With r²SCAN, we obtain for Rb₂Ti(PO₄)₂ [P3̄] a band gap pressure coefficient of 102 meV/GPa, a computed volume deformation potential of the band gap aV of -4.74 eV, a computed slope of the minimum direct gap vs. ln(V/V0) of -4.73 eV and a bulk modulus (K) of 46.4 GPa.
With r²SCAN, we obtain for CsRb₂PdF₅ [P4/mbm] a band gap pressure coefficient of 21.1 meV/GPa, a computed volume deformation potential of the band gap aV of -0.59 eV, a computed slope of the minimum direct gap vs. ln(V/V0) of -0.64 eV and a bulk modulus (K) of 28.1 GPa.
Calculations on C14H18Cl2N6O6Pd [P-1] with r2SCAN+rVV10 yield a band gap pressure coefficient of -87.3 meV/GPa, a computed volume deformation potential of the band gap aV of 1.15 eV, a computed slope of the minimum direct gap vs. ln(V/V0) of 1.21 eV and a bulk modulus (K) of 13.2 GPa.
Calculations on elpasolite-type K₂NaGaF₆ [Fm3̄m] with r²SCAN yield a band gap pressure coefficient of 110 meV/GPa, a computed volume deformation potential of the band gap aV of -5.79 eV, a computed slope of the minimum direct gap vs. ln(V/V0) of -5.79 eV and a bulk modulus (K) of 52.6 GPa. As measured, K2NaGaF6 (Fm-3m) has a bulk modulus of 51.3 GPa.